ordered Zr$_{0.75}$Ti$_{0.25}$Te$_2$ (C2/m), neutral vacant Te site (site 4 of 4), 24-atom cell by rVV10 → DOS near E$_F$ (about ±0.4 eV) 0.567 states/eV per atom
Zn$_3$AuCa, (100) film, about 8 Å thick by vdW-DF2 → work function φ 3.89 eV
V3Nb2Cr2 (C2/m) by MACE-MPA-0 (machine-learned potential) → V/N 14.3 Å³ per atom
CsMnInCl6 (P312), (11-20) surface, 6.5 Å film by HSE06 → E$_{surf}$ 0.11 J m-2
NiRuMoW (Pmmm) by PBEsol → DOS near E$_F$ (about ±0.4 eV) 0.651 states/eV per atom
NiYGe$_3$ (Cmmm), (100) surface plane, 6.1 Å film by PBEsol → work function φ 4.35 eV
Zn$_2$CdMgTe$_4$ (P3m1), substitutional Bi impurity at the Te site (next to 4 Zn), 1 in 16 by r2SCAN+D4 (remark: doubtful: the moment doesn't fit the electron count, so bands are partly filled on this k-mesh) → net spin magnetic moment per cell 0.778 μB, maximum local spin moment 0.178 μB
Mo$_2$CaGe$_2$C (P4/mmm) by BEEF-vdW → DOS near E$_F$ (about ±0.4 eV) 0.495 states/eV per atom
ordered FeSi$_{0.75}$Ge$_{0.25}$ (Im$\bar{3}$m) by HSE06 (remark: doubtful: it includes the strain energy of another functional's geometry) → ΔE$_{mix}$ vs. Pm$\bar{3}$m FeSi and Pm$\bar{3}$m FeGe 33.30 meV atom⁻¹
Ga$_4$La$_3$Cl (I4/mcm), substitutional Se impurity at the Cl site, 1 in 4 by optPBE-vdW (remark: doubtful: it includes the strain energy of another functional's geometry) → substitutional energy 0.00 eV
ZrHfSiGeO$_8$ (I$\bar{4}$m2) by PBEsol → calculated energy band gap 4.86 eV
AlInSe$_3$ (Cc), substitutional Ge impurity at the In site, 1 in 6 by r2SCAN+D3(BJ) → calculated width of the largest electronic gap close to E$_F$ 0.799 eV, calculated energy gap between occupied and unoccupied states 0.000 eV
Sn$_2$Ag$_3$Au$_7$ (P2/m), substitutional Bi impurity at the Sn site, 1 in 4 by OFR2 → DOS near E$_F$ (about ±0.4 eV) 0.362 states/eV per atom
FeB-type TiSi (Pnma), Mg substituting for Si, 25% Mg by r2SCAN+D3(BJ)-ATM → DOS near E$_F$ (about ±0.4 eV) 0.627 states/eV per atom
Ni$_2$Pt$_7$Cu$_5$W$_2$ (I$\bar{4}$2m) by TASK → DOS near E$_F$ (about ±0.4 eV) 0.622 states/eV per atom
ordered Mg$_{0.2}$Cd$_{0.8}$O (I4/m), (001) surface plane, 6.9 Å film by r2SCAN+D3(BJ) → calculated energy band gap 0.83 eV
CrW$_4$Ta$_3$ (P4/mmm) by AM05 → DOS near E$_F$ (about ±0.4 eV) 0.579 states/eV per atom
Hf10VSnSb4 (C2), Bi substituting for Sb, 1 in 8 by r2SCAN+rVV10 → DOS near E$_F$ (about ±0.4 eV) 0.724 states/eV per atom
melilite-type Y$_2$Be$_2$SiO$_7$, neutral Y self-interstitial, 48-atom cell by HSE06 → calculated width of the largest electronic gap close to E$_F$ 4.513 eV, calculated energy gap between occupied and unoccupied states 0.890 eV, net spin magnetic moment per cell 1 μB, maximum local spin moment 0.250 μB
Zr2AsN (P4/mmm) by PBEsol → minimum optical phonon frequency ω$_{min}$ at the Γ point (imaginary modes negative) -132.4 cm⁻¹
Ti4Mo (P21/m), (001) surface, 8.0 Å film by HISS → work function φ 3.24 eV
FeCoNi2Pt4 (I4/mmm) by PBEsol (remark: doubtful: the cell and its end members may not have kept one structure) → ΔE$_{mix}$ vs. Fm$\bar{3}$m FeCoPt$_6$ and Fm$\bar{3}$m FeCoNi$_6$ -42.76 meV atom⁻¹
GaHf$_6$Sb$_2$ (P$\bar{6}$2m), (10$\bar{1}$0) surface plane, 6.5 Å film by HSE06 (remark: doubtful: it includes the strain energy of another functional's geometry) → E$_{surf}$ 1.75 J m-2
La$_2$CN$_3$Cl (Cmmm), neutral vacant La site (6-fold site), 28-atom cell by PBEsol → net spin magnetic moment per cell 1 μB, maximum local spin moment 0.162 μB